Simulation summary

When Ni substituting for Au in Mg2AuSn (space group P4/mmm) (1 in 8) is calculated with DFT-PBEsol, the ΔE$_{sub}$ is 1.09 eV.
When a Cl atom occupying a S lattice site ($\mathrm{Cl_{S}}$) in CsHS (space group I4/m, tetragonal) (1 in 8) is calculated with DFT-PBEsol, the ΔE$_{sub}$ is 0.82 eV.
We ran PET-OMat-S+D3(BJ) (machine-learned potential) on a Na atom occupying a Sr lattice site ($\mathrm{Na_{Sr}}$) (8-fold site) in SrHfO$_3$ (space group Cmcm, orthorhombic) (1 in 8) and found that its ΔE$_{sub}$ is 3.68 eV.
When a W atom occupying a Ti lattice site ($\mathrm{W_{Ti}}$) in MoSi2-type Ti$_2$Pd (space group I4/mmm, tetragonal) (1 in 18) is calculated with DFT-PBEsol (remark: doubtful), the ΔE$_{sub}$ is 1.25 eV.
When a Te atom occupying a Cu lattice site ($\mathrm{Te_{Cu}}$) in low-temperature orthorhombic La$_2$CuO$_4$ (1 in 4) is calculated with DFT-HSE06 (remark: doubtful: it includes the strain energy of another functional's geometry), the ΔE$_{sub}$ is 1.61 eV.
We ran DFT (LDA) on a Si atom occupying a Ga lattice site ($\mathrm{Si_{Ga}}$) (site 2 of 4) in ordered GaP$_{0.125}$As$_{0.875}$ (space group R3, rhombohedral) (1 in 16) and found that its ΔE$_{sub}$ is 0.94 eV.
When a Cl atom occupying a F lattice site ($\mathrm{Cl_{F}}$) in rutile NiF$_2$ (1 in 16) is calculated with DFT (LDA) (remark: doubtful: it includes the strain energy of another functional's geometry), the ΔE$_{sub}$ is 2.15 eV.
We ran DFT-PBEsol on a K atom occupying a Sr lattice site ($\mathrm{K_{Sr}}$) (8-fold site) in Sr$_3$SiO$_5$ (space group I4/mcm, tetragonal) (1 in 12) and found that its ΔE$_{sub}$ is 4.03 eV.
When a N atom occupying a P lattice site ($\mathrm{N_{P}}$) (site 3 of 3) in Ga$_7$AlP$_3$As$_5$ (space group Cm, monoclinic) (1 in 6) is calculated with DFT-r2SCAN, the ΔE$_{sub}$ is 0.95 eV.
When a La atom occupying a Ba lattice site ($\mathrm{La_{Ba}}$) in Ba$_2$Au (space group I4/mmm, tetragonal) (1 in 18) is calculated with r²SCAN+SOC (remark: doubtful: it includes the strain energy of another functional's geometry), the ΔE$_{sub}$ is 0.19 eV.
When a Ge atom occupying an Al lattice site ($\mathrm{Ge_{Al}}$) (site 1 of 2) in In$_2$GaAl$_3$Sb$_6$ (space group Pmm2, orthorhombic) (1 in 6) is calculated with SevenNet-0 (machine-learned potential), the ΔE$_{sub}$ is 0.64 eV.
When Sn substituting for As (next to 2 Hf and 4 La) in La4HfAs5 (space group I4) (1 in 15) is calculated with DFT-HSE06, the ΔE$_{sub}$ is 2.07 eV.
When a Hf atom occupying a Ti lattice site ($\mathrm{Hf_{Ti}}$) in TiTa$_5$Al$_2$C$_4$ (space group P3m1, trigonal) (1 in 4) is calculated with PET-MAD-S 1.6 (machine-learned potential), the ΔE$_{sub}$ is 0.18 eV.
We ran r²SCAN+rVV10 on In substituting for W in wolframite-type MgWO4 (space group P2/c) (1 in 4) and found that its ΔE$_{sub}$ is 9.22 eV.
When a Bi atom occupying a P lattice site ($\mathrm{Bi_{P}}$) in ordered RuAs$_{1.5}$P$_{0.5}$ (space group Pm, monoclinic) (1 in 4) is calculated with r²SCAN+SOC (remark: doubtful: it includes the strain energy of another functional's geometry), the ΔE$_{sub}$ is 1.93 eV.
When a Br atom occupying a Cl lattice site ($\mathrm{Br_{Cl}}$) (2-fold site) in KMnCl$_3$ (space group I4/mcm, tetragonal) (1 in 24) is calculated with DFT-PBEsol, the ΔE$_{sub}$ is 0.39 eV.
We ran revTPSS on a Hf atom occupying a Nb lattice site ($\mathrm{Hf_{Nb}}$) (next to 8 Mn and 6 Nb) in Nb$_3$Mn$_2$Ru (space group P4/mmm, tetragonal) (1 in 12) (remark: doubtful: it includes the strain energy of another functional's geometry) and found that its ΔE$_{sub}$ is -0.61 eV.
We ran DFT-PBEsol on Pd substituting for Au (next to 11 Au and 1 Ti) in TiAu8 (space group I4/mmm) (1 in 24) and found that its ΔE$_{sub}$ is -0.39 eV.
We ran MACE-MPA-0 (machine-learned potential) on Pb substituting for Li in Na2LiRhH6 (space group Fm-3m) (1 in 4) (remark: doubtful) and found that its ΔE$_{sub}$ is 2.75 eV.
When a Ga atom occupying a Zn lattice site ($\mathrm{Ga_{Zn}}$) in NbIrZn (space group P$\bar{6}$2m, hexagonal) (1 in 9) is calculated with DFT-PBEsol, the ΔE$_{sub}$ is -0.71 eV.
When a Pt atom occupying an In lattice site ($\mathrm{Pt_{In}}$) in hexagonal YInO$_3$ (space group P6$_3$cm, hexagonal) (1 in 6) is calculated with MS0 (remark: doubtful: it includes the strain energy of another functional's geometry), the ΔE$_{sub}$ is 4.39 eV.
When a B atom occupying a Hg lattice site ($\mathrm{B_{Hg}}$) in stannite-type Cu$_2$HgGeS$_4$ (1 in 4) is calculated with DFT-HSE06 (remark: doubtful: it includes the strain energy of another functional's geometry), the ΔE$_{sub}$ is 1.94 eV.
When As substituting for Sc (site 1 of 2) in Y3ScO6 (space group R-3) (1 in 4) is calculated with DFT (LDA) (remark: doubtful: it includes the strain energy of another functional's geometry), the ΔE$_{sub}$ is 7.50 eV.
We ran PET-OMat-S (machine-learned potential) on a Ti atom occupying an Al lattice site ($\mathrm{Ti_{Al}}$) in NbRu$_2$Al (space group Fm$\bar{3}$m, cubic) (1 in 8) and found that its ΔE$_{sub}$ is 0.51 eV.
When Zr substituting for Sc (next to 4 Ag and 6 Ga) in Sc2AgGa2 (space group C2/m) (1 in 12) is calculated with DFT-r2SCAN, the ΔE$_{sub}$ is 0.29 eV.
We ran r²SCAN+SOC on a Cl atom occupying a Se lattice site ($\mathrm{Cl_{Se}}$) in rock-salt ScSe (1 in 16) and found that its ΔE$_{sub}$ is 1.08 eV.
We ran DFT-HSE06 on a Si atom occupying a Bi lattice site ($\mathrm{Si_{Bi}}$) in La$_3$CoBi (space group R$\bar{3}$m, rhombohedral) (1 in 7) (remark: doubtful: it includes the strain energy of another functional's geometry) and found that its ΔE$_{sub}$ is 1.53 eV.
We ran DFT-PBEsol on a Se atom occupying a P lattice site ($\mathrm{Se_{P}}$) in ordered ScP$_{0.5}$As$_{0.5}$ (space group R$\bar{3}$m, rhombohedral) (1 in 13) (remark: doubtful) and found that its ΔE$_{sub}$ is -0.92 eV.
We ran PET-OMat-S (machine-learned potential) on an Ag atom occupying a Pd lattice site ($\mathrm{Ag_{Pd}}$) in PdNiGa (space group P4/nmm, tetragonal) (1 in 8) and found that its ΔE$_{sub}$ is 0.80 eV.
When an As atom occupying a P lattice site ($\mathrm{As_{P}}$) in Ti$_4$P$_3$ (space group I$\bar{4}$3d, cubic) (1 in 12) is calculated with DFT-r2SCAN, the ΔE$_{sub}$ is 0.66 eV.
We ran DFT-r2SCAN on an Al atom occupying a Co lattice site ($\mathrm{Al_{Co}}$) in CoSn$_2$ (space group I4/mcm, tetragonal) (1 in 8) and found that its ΔE$_{sub}$ is 0.44 eV.
When a Co atom occupying a Pd lattice site ($\mathrm{Co_{Pd}}$) in PdCuGaO$_4$ (space group Imma, orthorhombic) (1 in 4) is calculated with r²SCAN+rVV10, the ΔE$_{sub}$ is -2.05 eV.